Computed values

alpha-Ge, substitutional Ag (Ag_Ge), at the measured lattice, charge -2, spin 1/2, about Cs symmetry, nucleus: Ag with 4 Ge at 2.43 to 2.48 Å, part of the defect, 2.48 Å from the atom with the most spin / HSE06 (remark: transition-metal guests' couplings missed their lab check; probably depends on the cell's size; sensitive to the k-mesh; rough, as it's sensitive to the k-mesh; the orbital term is left out, and may be large) / smallest-magnitude principal value of the ¹⁰⁷Ag hyperfine tensor: -14.7 MHz / middle principal value of A(¹⁰⁷Ag) by magnitude: 24.5 MHz / strongest principal component of the silver-107 hyperfine interaction: 29.7 MHz / A_iso core-polarization term for ¹⁰⁷Ag: 2.29 MHz